DFT results

formula	symmetry	method	result
Ag3Ga4Se8	P-4	r²SCAN+rVV10	shear modulus 14 GPa; E-modulus 39 GPa
gold chromium oxide (AuCrO2)	R-3m	r2SCAN meta-GGA	E_f -1.6 eV per atom